Within LAK with a full core hole on r2SCAN geometries, an O atom (neighbours Ga at 1.81 Å (which has 4 O), Zn at 1.99 Å (4 O), In at 2.06 Å (4 O); 1.8 Å from the defect) at an O vacancy (charge +2; the missing O was bonded to 3 In and 1 Ga; nearest metals Ga at 2.1 Å, In at 2.4 Å, In at 2.4 Å, In at 2.6 Å and In at 3.1 Å) in low-density a-InGaZnO$_{4}$ model with ρ = 5.53 g·cm⁻³ (broadening = 1 eV, energy calibrated to expt. ZnO peak) (remark: such values missed their lab check; a learned potential made the glass) is found to have an onset of the O K-edge absorption (where the cross-section reaches 0.25 Mb) of 531.78 eV, a centroid of the O K-edge absorption (over 528 to 548 eV) of 538.46 eV, a peak energy of the O K-edge absorption (1st of 2 peaks) of 535.6 eV and a peak energy of the O K-edge absorption (2nd of 2 peaks) of 543.3 eV.
Within LAK with a full core hole on r2SCAN geometries, an O atom (neighbours In at 2.07 Å (which has 6 O), In at 2.09 Å (6 O), In at 2.11 Å (6 O)) in amorphous In-Ga-Zn-O (In:Ga:Zn = 2:1:1) (defect-free, melt-quenched sample 3, broadened by 1 eV, energy scale aligned to the experimental peak of ZnO) (remark: such values missed their lab check; a learned potential made the glass) is found to have an onset of the O K-edge absorption (where the cross-section reaches 0.25 Mb) of 531.28 eV, a centroid of the O K-edge absorption (over 528 to 548 eV) of 538.11 eV, a peak energy of the O K-edge absorption (1st of 2 peaks) of 533.3 eV and a peak energy of the O K-edge absorption (2nd of 2 peaks) of 538.5 eV.
Within r2SCAN with a full core hole, an O atom (neighbours Ga at 1.85 Å (which has 4 O), Zn at 2.03 Å (4 O), In at 2.12 Å (5 O); 3.22 Å from the defect) at an O vacancy (charge 0; the missing O was bonded to 3 In; nearest metals In at 1.3 Å, In at 2.2 Å, In at 3.0 Å, Zn at 3.3 Å and In at 3.3 Å) in amorphous In-Ga-Zn oxide (In:Ga:Zn = 5:1:6) (1 eV broadening, energy scale calibrated to ZnO's measured peak) (remark: such values missed their lab check; a learned potential made the glass; includes a lasting rearrangement of the glass) is found to have an onset of the O K-edge absorption (where the cross-section reaches 0.25 Mb) of 531.75 eV, a centroid of the O K-edge absorption (over 528 to 548 eV) of 538.15 eV, a peak energy of the O K-edge absorption (1st of 4 peaks) of 533.7 eV, a peak energy of the O K-edge absorption (2nd of 4 peaks) of 537.4 eV, a peak energy of the O K-edge absorption (3rd of 4 peaks) of 539.5 eV and a peak energy of the O K-edge absorption (4th of 4 peaks) of 544.2 eV.